How well do first-principles methods describe Ge2S3Br2 (P-1)?

Density. Calculations give 3.45 g/cm³ with r2SCAN+rVV10. Experiment gives 3.36 g/cm³ (triclinic, calculated from X-ray cell).